First-principles data

According to r²SCAN+rVV10, a bilayer of WSSe (Se-W-S from the bottom) on WSSe (S-W-Se from the bottom) in AbA AbA stacking (out-of-plane pressure of 8 GPa, stacking labeled bottom to top, anions in uppercase) (remark: not checked against measurements) has a ΔE (ΔH under pressure) vs. AbA BcB stacking of 299.70 meV per unit cell and an interlayer separation measured between the facing planes of atoms of 3.311 Å.